Computed values

crystal	symmetry	functional	bulk modulus B [GPa]
Au2Si	Fm-3m	r2SCAN	132
Ca2NBr	R-3m	r2SCAN	61
RuHoSr₂O₆	P2₁/c	r2SCAN	154
In₆Co₅	Immm	r2SCAN	99